Zn-Zr-Ga-O glass (cation ratio Zn:Zr:Ga = 65:28:7) was studied in r2SCAN+rVV10 (remark: a learned potential made the glass), where its harmonic phonon specific heat at 500 K equals 0.559 J/(g K) and its harmonic phonon specific heat at 600 K equals 0.575 J/(g K).
cobalt-iron-nickel-boron glass (62 at.% Co, 14 at.% Fe, 7 at.% Ni and 17 at.% B) was studied in DFT (r2SCAN) (remark: a learned potential made the glass), where its harmonic phonon specific heat at 100 K equals 0.231 J/(g K), its harmonic phonon specific heat at 150 K equals 0.324 J/(g K), its harmonic phonon specific heat at 200 K equals 0.378 J/(g K), its harmonic phonon specific heat at 250 K equals 0.412 J/(g K), its harmonic phonon specific heat at room temperature equals 0.433 J/(g K) and its harmonic phonon specific heat at 400 K equals 0.458 J/(g K).
Within DFT (r2SCAN), iron-boron glass (85 at.% Fe and 15 at.% B) (remark: a learned potential made the glass) is found to have a harmonic phonon specific heat at 500 K of 0.484 J/(g K) and a harmonic phonon specific heat at 600 K of 0.492 J/(g K).
germanium-selenium-sulfur glass (36 at.% Ge, 42 at.% Se and 22 at.% S) was studied in r2SCAN+rVV10 (remark: a learned potential made the glass), where its harmonic phonon specific heat at 500 K equals 0.365 J/(g K) and its harmonic phonon specific heat at 600 K equals 0.368 J/(g K).